Calculated properties

| formula | symmetry | system | functional | remark | result | experimental value |
|---|---|---|---|---|---|---|
| copper indium telluride (CuIn5Te8) | C2, monoclinic | - | DFT (PBEsol) | - | crystallographic density D_x 5.911 g/cm3; mean NN distance 2.715 Å; a 8.697 Å; lattice parameter b 12.31 Å; lattice parameter c 8.702 Å; conventional unit-cell parameter β 90.17 ° | - |
| AlGaN2 | R-3m | - | DFT (PBEsol) | - | crystallographic density D_x 5.849 g/cm3; mean NN distance 2.055 Å; a 2.925 Å; lattice parameter c 14.33 Å; average distance from the Al site to its 6 nearest neighbors 2.040 Å | - |
| hcp Cr | P63/mmc | - | DFT (PBE) | - | crystallographic density D_x 7.266 g/cm3; mean NN distance 2.484 Å; a 2.484 Å; lattice parameter c 4.449 Å; average distance from the Cr site to its 12 nearest neighbors 2.565 Å | Cr (Im-3m): density 7.19 g/cm³ (at STP) |
| Ge2ZrTiO6 | Fm-3m, cubic | - | DFT (PBEsol) | - | crystallographic density D_x 5.077 g/cm3; mean NN distance 2.108 Å; a 7.925 Å; average distance from the Ge site to its 12 nearest neighbors 2.802 Å | - |
| GeSi3O8 | Pmm2 | - | DFT (PBEsol) | - | crystallographic density D_x 4.779 g/cm3; mean NN distance 1.779 Å; a 6.017 Å; lattice parameter b 6.020 Å; lattice parameter c 5.466 Å | - |
| MoAl | R-3m | - | DFT (PBE) | - | crystallographic density D_x 6.515 g/cm3; mean NN distance 2.786 Å; a 2.832 Å; lattice parameter c 13.53 Å; average distance from the Mo site to its 12 nearest neighbors 2.809 Å | - |
| LaLuAl2O6 | P4/mmm | - | DFT (PBE) | - | crystallographic density D_x 7.284 g/cm3; mean NN distance 2.018 Å; a 3.754 Å; lattice parameter c 7.503 Å; average distance from the Lu site to its 12 nearest neighbors 2.624 Å | - |
| Be-Zr compound Be5Zr | P6/mmm, hexagonal | - | DFT (PBE) | - | crystallographic density D_x 3.629 g/cm3; mean NN distance 2.250 Å; a 4.564 Å; lattice parameter c 3.457 Å; average distance from the Zr site to its 18 nearest neighbors 2.787 Å | density 3.598 g/cm³ (X-ray density), a = 4.564, c = 3.485 Å (CaCu5 type) |
| RhCu2Al | P4/mmm | - | DFT (PBE) | - | crystallographic density D_x 8.196 g/cm3; mean NN distance 2.561 Å; a 3.622 Å; lattice parameter c 3.969 Å; average distance from the Rh site to its 12 nearest neighbors 2.645 Å | - |
| gallium aluminum antimonide (GaAl3Sb4) | I2_12_12_1, orthorhombic | - | DFT-LDA | - | crystallographic density D_x 4.635 g/cm3; mean NN distance 2.642 Å; a 6.114 Å; lattice parameter b 6.114 Å; lattice parameter c 24.45 Å | - |
| NiGe (nickel germanide) | P6_3/mmc, hexagonal | - | DFT (PBEsol) | - | crystallographic density D_x 8.005 g/cm3; mean NN distance 2.407 Å; a 3.600 Å; lattice parameter c 4.854 Å; minimum nearest-neighbour distance for Ni 2.407 Å | - |
| yttrium lanthanum oxide (Y3LaO6) | R3, rhombohedral | - | DFT (PBE) | - | crystallographic density D_x 5.424 g/cm3; mean NN distance 2.257 Å; a 5.903 Å; lattice parameter c 15.27 Å; average distance from the La site to its 6 nearest neighbors 2.472 Å | - |
| zinc-blende aluminum phosphide | F-43m, cubic | -1.5% uniaxial strain along [001] | DFT (PBEsol) | - | crystallographic density D_x 2.366 g/cm3; mean NN distance 2.364 Å; shortest P–neighbor distance in the first coordination shell 2.364 Å; distance from P to its farthest first-shell neighbor 2.364 Å; mean transverse strain ε_trans 0.520 % | unstrained AlP (cubic, F-43m): density 2.4 g/cm³ (300 K) |
| tantalum tungsten nitride (TaWN2) | P-3m1, trigonal | - | DFT (PBE) | - | crystallographic density D_x 15.49 g/cm3; mean NN distance 2.208 Å; a 2.883 Å; lattice parameter c 5.849 Å; average distance from the W site to its 6 nearest neighbors 2.201 Å | - |
| GeBi2Se2Te2 | I-4m2, tetragonal | - | DFT (r2SCAN) | - | crystallographic density D_x 7.126 g/cm3; mean NN distance 2.921 Å; a 6.050 Å; lattice parameter c 11.51 Å; average distance from the Bi site to its 6 nearest neighbors 3.034 Å | - |
| Li-Cr-Ru compound LiCrRu2 | Fm-3m, cubic | +1% biaxial strain in the (001) plane | DFT (PBE) | - | crystallographic density D_x 8.690 g/cm3; mean NN distance 2.531 Å; shortest Cr–neighbor distance in the first coordination shell 2.531 Å; distance from Cr to its farthest first-shell neighbor 2.531 Å; strain along the (001) plane normal -1.044 % | - |
| cadmium indium tin oxide (CdIn2SnO6) | P-6m2, hexagonal | - | DFT (PBE) | - | crystallographic density D_x 6.407 g/cm3; mean NN distance 2.101 Å; a 3.603 Å; lattice parameter c 12.84 Å; average distance from the Sn site to its 5 nearest neighbors 2.050 Å | - |
| Pb3Si3N8 | R3, rhombohedral | - | DFT (PBEsol) | doubtful | crystallographic density D_x 7.580 g/cm3; average distance from the Pb site to its 4 nearest neighbors 2.109 Å | - |
| AlInNAs | P3m1, trigonal | - | DFT (r2SCAN) | - | crystallographic density D_x 5.091 g/cm3; mean NN distance 2.207 Å; a 3.726 Å; lattice parameter c 18.77 Å; average distance from the N site to its 4 nearest neighbors 2.186 Å | - |
| PtNiGe3 | P3m1 | - | DFT (PBEsol) | - | crystallographic density D_x 9.742 g/cm3; mean NN distance 2.473 Å; a 3.989 Å; lattice parameter c 5.835 Å; average Ge-site bond length (first coordination sphere) 2.779 Å | - |
| Mn2IrPd | P4/mmm | - | DFT (PBE) | not the ground state | crystallographic density D_x 11.57 g/cm3; mean NN distance 2.660 Å; a 3.092 Å; lattice parameter c 6.129 Å; average distance from the Ir site to its 8 nearest neighbors 2.649 Å | - |
| indium aluminum antimonide (InAlSb2) | P3m1, trigonal | - | DFT (PBEsol) | - | crystallographic density D_x 5.034 g/cm3; mean NN distance 2.714 Å; a 4.466 Å; lattice parameter c 22.07 Å; average distance from the Sb site to its 4 nearest neighbors 2.744 Å | - |
| molybdenum iron selenide (Mo6FeSe8) | R-3, rhombohedral | - | DFT (PBEsol) | - | crystallographic density D_x 7.354 g/cm3; mean NN distance 2.494 Å; a 9.471 Å; lattice parameter c 11.02 Å; average distance from the Fe site to its 2 nearest neighbors 2.376 Å | - |
| Cs5Sr2Bi3 | I4/mmm | - | DFT (r2SCAN) | - | crystallographic density D_x 4.735 g/cm3; mean NN distance 3.798 Å; a 6.035 Å; lattice parameter c 28.24 Å; average Cs-site bond length (first coordination sphere) 4.155 Å | - |
| Hf2Zn | I4/mmm | - | DFT (PBEsol) | - | crystallographic density D_x 12.30 g/cm3; mean NN distance 2.872 Å; a 3.191 Å; average distance from the Zn site to its 12 nearest neighbors 2.978 Å | a = 3.25, c = 11.21 Å (MoSi2 type) |
| TiHI | P6_3/mmc, hexagonal | - | DFT (PBE) | - | crystallographic density D_x 3.916 g/cm3; mean NN distance 2.152 Å; a 4.854 Å; lattice parameter c 7.306 Å; average distance from the Ti site to its 2 nearest neighbors 1.827 Å | - |
| Co2SiO4 | Fd-3m | +1.5% biaxial strain in the (001) plane | DFT (PBE) | - | crystallographic density D_x 5.044 g/cm3; mean NN distance 1.785 Å; shortest Si–neighbor distance in the first coordination shell 1.667 Å; distance from Si to its farthest first-shell neighbor 1.667 Å | unstrained Co2SiO4 (γ (spinel), Fd-3m): density 5.173 g/cm³ (296 K, X-ray diffraction) |
| InScAl4N6 | Cm | - | DFT (PBEsol) | - | crystallographic density D_x 4.126 g/cm3; mean NN distance 1.929 Å; a 11.66 Å; lattice parameter b 3.229 Å; lattice parameter c 7.738 Å; conventional unit-cell parameter β 103.6 ° | - |
| zinc-blende cadmium telluride | - | +1% uniaxial strain along [001] | DFT (r2SCAN) | - | crystallographic density D_x 5.641 g/cm3; mean NN distance 2.842 Å; shortest Cd–neighbor distance in the first coordination shell 2.842 Å; distance from Cd to its farthest first-shell neighbor 2.842 Å; mean transverse strain ε_trans -0.402 % | unstrained CdTe (cubic, F-43m): density 5.86 g/cm³ |
| C2Si3 | R-3m, rhombohedral | - | DFT (PBEsol) | - | crystallographic density D_x 3.123 g/cm3; mean NN distance 1.942 Å; a 2.874 Å; lattice parameter c 48.31 Å; average distance from the C site to its 4 nearest neighbors 1.795 Å | - |
| ScInN2 | P-3m1 | - | DFT (PBEsol) | - | crystallographic density D_x 6.584 g/cm3; mean NN distance 2.270 Å; a 3.229 Å; lattice parameter c 15.73 Å | - |
| magnesium zinc cadmium oxide (Mg3Zn2CdO6) | P31m, trigonal | - | DFT (PBEsol) | - | crystallographic density D_x 4.555 g/cm3; mean NN distance 1.992 Å; a 5.756 Å; lattice parameter c 5.237 Å; average distance from the O site to its 4 nearest neighbors 2.016 Å | - |